Simulation summary

| Compound | Space group | System | Functional | Remark | Ionization energy [eV] | observed |
|---|---|---|---|---|---|---|
| zinc-blende gallium phosphide | - | (110) slab, 7.8 Å slab | r²SCAN | - | 5.66 | ionisation energy = 5.98 eV (single crystal, (110) face, 1x1 surface) |
| ordered SnS1.5Se0.5 | Cm | sheet, 2 ML | rev-vdW-DF2 | doubtful | 6.30 | - |
| diamond cubic Si | Fd-3m | (001) surface, 4.1 Å film, hydrogen-capped | LDA | - | 5.70 | - |
| layered hexagonal aluminum nitride | P6_3/mmc | (11-20) slab, 9.9 Å slab | LDA | - | 4.98 | AlN (P63mc): ionisation energy = 9.5 eV (air-exposed epitaxial film, unchanged after sputter and anneal, synchrotron ARUPS) |
| aluminum tantalate | C2/m | (100) slab, 17.4 Å slab | LDA | - | 7.78 | - |
| monoclinic gallium(III) oxide | - | (001) slab, 5.6 Å slab | r²SCAN | - | 7.07 | - |
| InAl2BP4 | P3m1 | (11-20) slab, 3.8 Å slab | PBEsol+D3 | - | 5.16 | - |
| zinc-blende CdTe | F-43m | (110) surface, 7.0 Å film | PBE | - | 5.29 | ionisation energy = 5.78 eV ((110) face, photothreshold) |
| Al3InP2Sb2 | Cm | (010) slab, 8.4 Å slab | PBE | - | 5.18 | - |
| GaB2N2As | Cm | (010) slab, 9.1 Å slab | PBE | doubtful: the cells may differ in a second way, such as a distortion that only some of them made, so their differences needn't come from the stated change | 5.05 | - |
| α-tin monoxide | P4/nmm | sheet, 3 ML | r2SCAN+D3(BJ) | - | 4.39 | SnO (P4/nmm): ionisation energy = 4.65 eV (film, p-type, measured in air, photoelectron spectroscopy in air) |
| Bi2O2Se | I4/mmm | (101) surface, 11.1 Å film | PBE | - | 4.48 | Bi2O2Se (I4/mmm): ionisation energy = 5.1 eV (n-type, valence band level) |